First-principles data

We ran r2SCAN on LiSr3TaO6 [R-3c] and found that its static permittivity is 20.6.

We ran r2SCAN+rVV10 on Cu2Ga2Te3S [C2] (300 K) and found that its frequency below which heat is carried in 100 nm grains (50%) is 48 cm-1 and its frequency below which heat is carried in 100 nm grains (90%) is 90 cm-1.

When conduction electrons in BaCaAs2O7 [P-1] is calculated with HSE06 + SOC, the Seebeck coefficient at 600 K (doping 1e+18 per cm³) is -490 μV/K, the Seebeck coefficient at 600 K (doping 1e+19 per cm³) is -294 μV/K and the Seebeck coefficient at 600 K (doping 1e+20 per cm³) is -122 μV/K.

When ZnSiSb2 [I-42d] is calculated with r2SCAN+rVV10 and r2SCAN, the hole Frohlich coupling is 0.034, the hole polaron binding is 0.93 meV and the mean longitudinal polar phonon is 27 meV.

We ran r2SCAN+rVV10 on CsEr2Ag3Te5 [Cmcm] and found that its mean phonon frequency (Cs) is 60 cm-1, its mean phonon frequency (Ag) is 77 cm-1, its mean phonon frequency (Er) is 85 cm-1 and its mean phonon frequency (Te) is 104 cm-1.

We ran r2SCAN on 2H-CuScO2 [P63/mmc] and found that its rms displacement along one axis (O, 0 K) is 5.2 pm, its rms displacement along one axis (O, 300 K) is 7.7 pm, its rms displacement along one axis (Sc, 0 K) is 4.2 pm, its rms displacement along one axis (Sc, 300 K) is 7.6 pm, its rms displacement along one axis (Cu, 0 K) is 5.2 pm and its rms displacement along one axis (Cu, 300 K) is 12.2 pm.

We ran r2SCAN+rVV10 on GeSbTe3 [P2_1/m] and found that its calculated band gap is 0.00 eV.

When Mg14NiMnO16 [Pmmm] (at 300 K) is calculated with r2SCAN+U, the lattice thermal conductivity is 30 W/(m K), the isotopically pure lattice thermal conductivity is 31 W/(m K), the lattice thermal conductivity in 100 nm grains is 13 W/(m K), the lattice thermal diffusivity is 8.9 mm²/s, the isochoric heat capacity is 3.31 MJ/(m³ K) and the heat capacity weighted anharmonic linewidth percent of frequency is 0.86.